First-principles data

orthorhombic Mo3ReSe8 (Imm2), As dopant on a Se site (As_Se) (site 4 of 4), 1 of 16 replaced by rVV10 -> density of states within about 0.4 eV of the Fermi level 0.249 states/eV per atom
tetragonal BaRh2Zn2 (I4/mmm), Cs dopant on a Ba site (Cs_Ba), 1 of 5 replaced by r2SCAN meta-GGA -> density of states within about 0.4 eV of the Fermi level 0.516 states/eV per atom
tetragonal Sc5Sn2Sb (I4/mcm), neutral vacancy on the Sc sublattice (V_Sc) (14-fold site), periodic cell with 32 atoms by r2SCAN meta-GGA (remark: doubtful: the average over energy may be far from the value at the Fermi level itself, and can even change the other way) -> density of states within about 0.4 eV of the Fermi level 0.954 states/eV per atom
Zr5Te6 (P-3m1) by r²SCAN+SOC -> density of states within about 0.4 eV of the Fermi level 0.561 states/eV per atom
monoclinic HfSe3 (P21/m), Au dopant on a Hf site (Au_Hf), 1 of 8 replaced by HSE06 hybrid DFT -> density of states within about 0.4 eV of the Fermi level 0.172 states/eV per atom
tetragonal ScIrCoB2 (I-4m2), neutral vacancy on the Ir sublattice (V_Ir), periodic cell with 25 atoms by HSE06 hybrid DFT (remark: doubtful: the average over energy may be far from the value at the Fermi level itself, and can even change the other way) -> density of states within about 0.4 eV of the Fermi level 0.326 states/eV per atom
monoclinic Ag3TeS3 (P21/m), neutral vacancy on the S sublattice (V_S) (site 1 of 3), periodic cell with 28 atoms by mBEEF -> density of states within about 0.4 eV of the Fermi level 0.287 states/eV per atom
CsCl-type IrAl, Li dopant on an Al site (Li_Al), 1 of 16 replaced by r²SCAN+rVV10 -> density of states within about 0.4 eV of the Fermi level 0.106 states/eV per atom
orthorhombic VCu5Al2 (Pmmm), neutral vacancy on the Cu sublattice (v_Cu) (next to 4 Al, 2 Cu and 2 V), periodic cell with 32 atoms by DFT-LDA -> density of states within about 0.4 eV of the Fermi level 0.458 states/eV per atom, net spin moment of the cell 0.000 μB, largest spin moment on one atom 1.530 μB
hexagonal Ba3ZrRu2O9 (P63/mmc) by r²SCAN+rVV10 -> density of states within about 0.4 eV of the Fermi level 0.461 states/eV per atom
monoclinic SrPd6In6 (C2/m), neutral vacancy on the In sublattice (V_In) (site 3 of 3), periodic cell with 26 atoms by DFT (PBEsol) -> density of states within about 0.4 eV of the Fermi level 0.484 states/eV per atom
trigonal TiNi3Zn2 (P-3m1), Cu dopant on a Zn site (Cu_Zn) (site 1 of 3), 1 of 12 replaced by DFT (PBEsol) -> density of states within about 0.4 eV of the Fermi level 0.687 states/eV per atom